Simulation summary

- hafnium germanate (HfGeO4) in P-4m2, lattice fixed to that of HfSnO4: PBE hole conductivity effective mass (directional harmonic mean) 1.633 m0
- Ge3C in P63mc: PET-OMat-S (machine-learned potential) mean atomic volume 17.6 Å3/atom
- SnPtS3Se in P3m1, (0001) plane strained biaxially by -0.8%: GW (G0W0@PBE) calculated min. direct gap 1.990 eV
- BaHg2Si2Se7 in Pc, (001) plane strained biaxially by +2%: PBE hole conductivity effective mass (directional harmonic mean) 0.958 m0
- α-zirconium: vdW-DF calculated VBM–CBM gap 0.00 eV; vs experimental value: band gap = 0 eV (hexagonal, a metal, no gap)
- ZrPtSi2 in Pmc21, uniaxial [010] strain of -1%: PET-OMAD-S (machine-learned potential) strain energy 0.959 meV atom⁻¹, uniaxial normal stress (compression negative) -1.872 GPa
- Se2S in C2, (001) plane strained biaxially by -2%: PBE+D3(BJ) strain energy 1.727 meV atom⁻¹, average in-plane normal stress (+ tensile, − compressive) -0.547 GPa
- Bi2InGaO6 in P-6m2: HSE06@PBE calculated VBM–CBM gap 2.32 eV
- PbSiPAs in R3m: LDA mean carrier speed at the Fermi energy 10.05 10⁵ m/s
- CaMnBi2 in P4/nmm, +4.5% [110]/[001] shear strain: r2SCAN (remark: not the ground state) magnetic moment per atom 1.09 μB/atom
- Mo6PbS8 Chevrel phase, (0001) plane strained biaxially by -3%: PBEsol (remark: doubtful) near-Fermi-level density of states (DOS, window half-width ≈ 0.4 eV) 0.433 states/eV per atom
- zinc-blende ZnSe in F-43m, -2% uniaxial strain along [111]: GLLB-SC calculated min. direct gap 2.268 eV; vs experimental value: unstrained ZnSe (F-43m): band gap = 2.58 eV (298 K, direct)
- Mg2GeO2Se2 in Cm: MACE-MPA-0 (machine-learned potential) (remark: without LO-TO splitting) highest-frequency Γ mode without LO–TO splitting 695 1/cm
- ordered ZnS0.5Te0.5 in P3m1: MS2 calculated VBM–CBM gap 0.60 eV; vs experimental value: ZnS0.5Te0.5 (alloy): band gap = 2.36 eV
- ordered CuGa0.5Al0.5Se2 in I-4: GLLB-SC calculated min. direct gap 1.680 eV
- Li4C2PN3 in Amm2, uniaxial [001] strain of -1.2%: PBEsol mean atomic volume 14.3 Å3/atom
- Ta in Im-3m: r2SCAN near-Fermi-level density of states (DOS, window half-width ≈ 0.2 eV) 1.267 states/eV per atom, mean carrier speed at the Fermi energy 6.117 10⁵ m/s
- TiWCo6 in P4/mmm, (001) plane strained biaxially by +1.5%: PET-OMat-S (machine-learned potential) strain energy 4.663 meV atom⁻¹, average in-plane normal stress (+ tensile, − compressive) 4.244 GPa
- WZrS4 in P-6m2, (0001) plane strained biaxially by +3%: LDA (remark: doubtful: the k-mesh, or the interpolation on it, may be too coarse) near-Fermi-level density of states (DOS, window half-width ≈ 0.2 eV) 0.197 states/eV per atom
- RuNi3Si8 in Cmmm: PET-OMat-S (machine-learned potential) formation energy from the elements -0.35 eV atom⁻¹
- Mn3PF12 in Im-3m: r2SCAN magnetic moment per atom 0.88 μB/atom
- InAl5N6 in Cm: HSE06@PBE calculated VBM–CBM gap 3.92 eV
- thallium hexafluoroarsenate (TlAsF6) in R-3: PBEsol hole conductivity effective mass (directional harmonic mean) 2.622 m0
- Na6MnCl8 in Fm-3m, uniaxial [110] strain of -1.5%: PBEsol (remark: doubtful) CBM effective mass 6.82 m0